| Formula | Symmetry | System | Method | Calculated band-gap energy [eV] |
|---|---|---|---|---|
| antifluorite rubidium(I) oxide | Fm-3m, no. 225 | under 1.5 GPa | LDA | 1.40 |
| rhombohedral LiN3 (lithium azide) | R-3m, no. 166 | - | GW (G0W0@HSE06) | 7.38 |